Q: What does PBEsol give for the orthorhombic BaZnO2 (100) surface [Pnma, orthorhombic] (14.9 Å thick layer)?
A: The conduction band minimum below the vacuum level is 1.7 eV.

Task: estimate the HSE06 result for Ni replacing Pt (Ni_Pt) in cubic IrPtGe [F-43m, cubic] (site fraction 1/8).
Answer: DOS within ~0.4 eV of E_F 0.282 states/eV per atom

Task: estimate the PBEsol+DMFT result for Cr2GaC MAX phase [P63/mmc].
Answer: highest long-lived on-site d-electron moment in the paramagnetic (PM) phase 0.360 μ_B and largest instantaneous d-electron local moment 1.936 μ_B

Q: What does HSEsol give for the (010) surface of Ru2CoNiGe4 [Cm] (5.6 Å film)?
A: The work function is 4.9 eV.

Q: What does r²SCAN+SOC give for orthorhombic TaVSi [Pnma, orthorhombic]?
A: The calculated bandgap is 0.0 eV.

Task: estimate the HSE06 result for the tetragonal TiNbPdZn (110) surface [P4mm, tetragonal] (4.0 Å thick layer).
Answer: calculated bandgap 0.0 eV

Task: estimate the PET-OMAD-S (machine-learned potential) result for Hf replacing Zr (Hf_Zr) (3-fold site) in Zr3AlC2 MAX phase (site fraction 1/24).
Answer: substitution energy -0.1 eV

Task: estimate the SevenNet-0 (machine-learned potential) result for TaMo2CN2 [P-6m2].
Answer: G_VRH 125.8 GPa, Young's modulus E in the Hill approximation 341.0 GPa, elastic tensor component C11 537.2 GPa, elastic tensor component C12 298.4 GPa, elastic tensor component C13 268.3 GPa and elastic tensor component C33 848.8 GPa

Q: What does SOGGA give for the monoclinic SrCa5O6 (010) surface [C2/m, monoclinic] (15.4 Å thick layer)?
A: The ionization potential is 3.7 eV.

Q: What does rVV10 give for a nanosheet of monoclinic PtV2Te6 [C2/m, monoclinic] (1-layer)?
A: The work function is 4.9 eV.

Q: What does vdW-DF3-opt2 give for the (110) surface of Cd2OSe [I-42d] (7.9 Å film) (remark: doubtful: it includes the strain energy of another functional's geometry)?
A: The surface energy is 0.6 J/m².

Task: estimate the HSE06 result for tetragonal Nb4Co4Ga2SbAs [I-4, tetragonal].
Answer: D_calc 8.432 g/cm³, mean distance to the closest neighbouring atom 2.441 Å, lattice parameter a 5.706 Å, c-axis length 11.41 Å, average nearest-neighbor distance around Sb (CN = 4) 2.489 Å and average nearest-neighbor distance around As (CN = 4) 2.411 Å

Task: estimate the r2SCAN result for Ru substituting for In in wolframite-type InVO4 [P2/c] (1 in 8).
Answer: total spin moment per cell 1 μ_B and max. atomic spin moment m_s 0.717 μ_B

Task: estimate the optB88-vdW result for W replacing Zr (W_Zr) in cubic ZrZn3 [Pm-3m, cubic] (site fraction 1/8) (remark: doubtful: it includes the strain energy of another functional's geometry).
Answer: substitution energy 1.7 eV

Task: estimate the r2SCAN result for monoclinic Mo4Co3NiGe4 [Pm, monoclinic].
Answer: formation energy from the elements -0.1 eV per atom

Q: What does r²SCAN+SOC give for neutral antisite Zr on the Si sublattice (Zr_Si) (next to 6 Sc and 3 Zr) in hexagonal ScZrSi [P-62m, hexagonal] (supercell of 27 atoms)?
A: The DOS within ~0.4 eV of E_F is 0.881 states/eV per atom.